{"compound": "amorphous InGaZnO4 generated with a cooling rate of 3 K/ps", "system": "O atom (bonded to 1 In, 1 Ga and 1 Zn; 2.78 Å from the defect) at an O vacancy (charge +2; the missing O was bonded to 2 In, 1 Ga and 1 Zn; nearest metals Zn at 2.0 Å, In at 2.4 Å, Ga at 2.6 Å, In at 2.8 Å and Zn at 3.2 Å)", "method": "LAK on r²SCAN geometries", "remark": "such values missed their lab check; a learned potential made the glass", "C_Q (e²qQ/h) of ¹⁷O [MHz]": 3.78}